Calculated properties

Calculations on Sc₅Al₃C₄ (P4/mbm) with DFT-r2SCAN yield an avg. Bader vol. (Sc) of 10.6 Å^3, an avg. Bader vol. (Al) of 15.6 Å^3 and an avg. Bader vol. (C) of 18.8 Å^3.
Calculations on W₂TeSe₃ (P3m1) with GW (G0W0@r2SCAN) yield a calculated bandgap of 1.25 eV.
With r2SCAN+U, we obtain for RbMn₃(CO₃)₄ (R32) a formation energy per atom of -1.79 eV/atom.
With DFT-r2SCAN, we obtain for TaCoGa₂ (P4/mmm) a Co quadrupolar coupling constant C_Q (absolute value) of 13.2 MHz, a highest-frequency Co NQR line of 2.83 MHz, a main component V_zz of the EFG tensor at Ga of -3.40 ×10²¹ V/m², a η_Q(Ga) of 0.00, a Ga quadrupolar coupling constant C_Q (absolute value) of 14.1 MHz and a highest-frequency Ga NQR line of 7.03 MHz.